Calculated properties

rVV10 predicts that the (100) face of NiCaAsN (#129) (3.7 Å thick layer) (remark: doubtful: it includes the strain energy of another functional's geometry) has a specific surface energy of 1.06 J m⁻². HSE06 hybrid DFT predicts that the Ta<sub>Al</sub> defect in Mn-Al compound MnAl (#221) (site fraction 1/16) has a DOS near E<sub>F</sub> (about ±0.4 eV) of 0.295 states/eV per atom, a degree of spin polarisation around E<sub>F</sub> of -43.37 % and a largest local magnetic moment (spin contribution) of 3.952 μ_B. r2SCAN meta-GGA predicts that the Te<sub>Cd</sub><sup>0</sup> defect (site 4 of 5) in ZnCd<sub>5</sub>S<sub>3</sub>Te<sub>3</sub> (#8) (36-site supercell) has a mean outward NN displacement Δr around the defect of 0.152 Å and a maximum host-atom displacement of 0.333 Å. DFT (PBEsol) gives indium aluminum selenide (InAlSe<sub>3</sub>) (#9) an average volume per atom of 26.5 Å³ per atom. DFT-LDA gives the Li<sub>Ga</sub> defect in yttrium gallium tin germanide (Y<sub>2</sub>GaSnGe) (#11) (site fraction 1/6) (remark: doubtful: it includes the strain energy of another functional's geometry) a substitutional energy of 0.83 eV. HSE06 hybrid DFT gives the Rb<sub>Cs</sub> defect (18-fold site) in Cs-Pd-Bi compound Cs<sub>2</sub>PdBi<sub>2</sub> (#15) (site fraction 1/12) a computed largest gap near E<sub>F</sub> of 1.015 eV and a computed energy gap between occupied and unoccupied states of 1.015 eV. BEEF-vdW gives the Vac<sub>Ir</sub><sup>0</sup> defect in Ga<sub>2</sub>NiCo<sub>2</sub>IrFe<sub>2</sub> (#115) (32-site supercell) a DOS near E<sub>F</sub> (about ±0.4 eV) of 0.665 states/eV per atom, a degree of spin polarisation around E<sub>F</sub> of -39.34 %, a cell spin magnetic moment of 32.97 μ_B and a largest local magnetic moment (spin contribution) of 2.753 μ_B. DFT (PBEsol) gives a (111) film of Co-Pt compound CoPt<sub>3</sub> (approximately 11 Å thick) an electron work function of 5.50 eV. HSE06 hybrid DFT gives the (11-20) face of calcium ruthenium oxide (CaRuO<sub>3</sub>) (#167) (11.0 Å thick layer) (remark: doubtful: it includes the strain energy of another functional's geometry) a specific surface energy of 1.06 J m⁻². r2SCAN meta-GGA predicts that the S<sub>Te</sub> defect (3-fold site) in molybdenum telluride (Mo<sub>3</sub>Te<sub>4</sub>) (#148) (site fraction 1/16) has an a-axis lattice constant of 10.31 Å, a length of lattice vector c of 12.00 Å, a mean dopant–neighbour distance over the 3 closest atoms of 2.409 Å and a volume change per atom of -0.757 %. PET-MAD-S 1.6 (machine-learned potential) gives SnPdTeSe<sub>3</sub> (#4) (remark: doubtful: the cell and its end members may not have kept one structure) an E<sub>mix</sub> (ref. PdSnSe<sub>4</sub> and PdSnTe<sub>4</sub>, both P21/c) of -11.46 meV per atom. HSE06 hybrid DFT predicts that K2NaCrF6 (Fm-3m) has a computed largest gap near E<sub>F</sub> of 5.892 eV, a computed energy gap between occupied and unoccupied states of 5.892 eV and a largest local magnetic moment (spin contribution) of 2.574 μ_B.